Q: What does DFT-r2SCAN give for CaPtGe (P21/c)?
A: The mean Bader charge (Ca) is 1.43 e, the mean Bader charge (Pt) is -1.28 e and the mean Bader charge (Ge) is -0.15 e.